Calculated properties

When substitutional Au in cubic carbon in Fd-3m (charge +2, spin 1/2, about C3v symmetry, nucleus: C with 4 C at 1.50 to 1.56 Å and 1 Au at 2.54 Å, 1.5 Å from the atom with the most spin, mean of 3 alike) is calculated with r²SCAN on HSE06 geometries (remark: in a test radical the isotropic part was over 25% off the all-electron value), the isotropic ¹³C hyperfine coupling a is -18.2 MHz and the axial ¹³C hyperfine coupling b (A∥ = a + 2b) is 1.65 MHz.
We ran r²SCAN on HSE06 geometries on a defect pair of a Ga-for-Si substitution and a Mg-for-Si substitution in 4H-carborundum (4H polytype, charge -1, spin 1, on the hexagonal site of Si and the quasi-cubic site of Si, about C1 symmetry, nucleus: C with 3 Si at 1.85 to 1.87 Å and 1 Mg at 2.16 Å, 3.53 Å from the atom with the most spin) (remark: the ground state is unsure; in a test radical the isotropic part was over 25% off the all-electron value) and found that its isotropic ¹³C hyperfine coupling a is 34.7 MHz and its axial ¹³C hyperfine coupling b (A∥ = a + 2b) is 22.7 MHz.